Simulation summary

- Na₂LiPO₄ in Pmn2₁, orthorhombic: r2SCAN theoretical density 2.53 g/cm³, E_hull (compound itself excluded from the hull) 42 meV atom⁻¹, atomisation energy per atom 4.72 eV per atom
- TiFeBe₂Ge (titanium iron beryllium germanide) in I4/mmm, tetragonal, spin-restricted: r2SCAN theoretical density 5.57 g/cm³, atomisation energy per atom 4.30 eV per atom, N(EF) 1.14 per eV per atom
- TiPO₃F₃ in P-1, triclinic, spin-restricted: r2SCAN+rVV10 theoretical density 3.03 g/cm³, atomisation energy per atom 5.53 eV per atom
- YTa₃N₄ (yttrium tantalum nitride) in P6₃/mmc, hexagonal: r2SCAN theoretical density 12.57 g/cm³, E_hull (compound itself excluded from the hull) 78 meV atom⁻¹, atomisation energy per atom 7.32 eV per atom, N(EF) 0.02 per eV per atom
- Ba3Fe7O12(BO3) in R3: r2SCAN theoretical density 4.87 g/cm³, E_hull (compound itself excluded from the hull) 15 meV atom⁻¹, atomisation energy per atom 5.52 eV per atom
- SrNp₂O₆ (strontium neptunium oxide) in C2/c, monoclinic: r2SCAN theoretical density 8.91 g/cm³, E_hull (compound itself excluded from the hull) 63 meV atom⁻¹, atomisation energy per atom 6.41 eV per atom
- LiMg(CN₂)(N₃) in P2₁/m, monoclinic: r2SCAN theoretical density 2.16 g/cm³, E_hull (compound itself excluded from the hull) 77 meV atom⁻¹, atomisation energy per atom 4.80 eV per atom
- KURuO6 in F-43m: r2SCAN theoretical density 6.10 g/cm³, E_hull (compound itself excluded from the hull) 78 meV atom⁻¹, atomisation energy per atom 5.50 eV per atom
- NaRaSF in R-3m, rhombohedral: r2SCAN theoretical density 4.84 g/cm³, atomisation energy per atom 4.16 eV per atom
- CaKrCl₂ in R-3m, rhombohedral: r2SCAN+rVV10 theoretical density 2.53 g/cm³, atomisation energy per atom 3.32 eV per atom
- BaGe3P2S4 in P1: r2SCAN+rVV10 theoretical density 3.88 g/cm³, E_hull (compound itself excluded from the hull) 126 meV atom⁻¹, atomisation energy per atom 4.02 eV per atom
- Sr₃GeO in Pnma, orthorhombic: r2SCAN theoretical density 4.53 g/cm³, E_hull (compound itself excluded from the hull) -17 meV atom⁻¹, atomisation energy per atom 4.02 eV per atom